First-principles data

compound  space group  method  remark  net moment [μB per atom]  lab value
Sc4N3  R-3m  r²SCAN  -  0.00  -
In3 Sn1  Pm-3m  r²SCAN  -  0.00  -
O5 Sr2 W1  Pna2_1  r2SCAN+U  -  0.00  -
In2 Li1 P1 Te2  I-4m2  r2SCAN+rVV10  -  0.00  -
Hf2 Re4 Si5  Ibam  r²SCAN  -  0.00  -
Hg4Ga2Te6IBr  Pm  r2SCAN+rVV10  -  0.00  -
InSn2SbO8  Immm  r²SCAN  -  0.00  -
Ge3 N4  P31c  r²SCAN  -  0.00  -
V3 W1  R-3m  GGA-PBEsol  -  0.00  -
DyMg  Pm-3m  r²SCAN  4f moments left out  0.00  -
Al1 Cu1 Dy1  P-62m  r²SCAN  4f moments left out  0.00  saturation moment per atom 2.89 μB (Fe2P type, printed per rare-earth atom)
Mg1 Pd2 Sn1  Fm-3m  r²SCAN  -  0.00  -
Lu4Ti3O12  P-1  r²SCAN  -  0.00  -
orthorhombic Ca2Si  -  r²SCAN  -  0.00  -
Ba2 Cl7 Er1  P2_1/c  r2SCAN+rVV10  4f moments left out  0.00  -
Cu7 K5 O6  Immm  HSE  -  0.00  -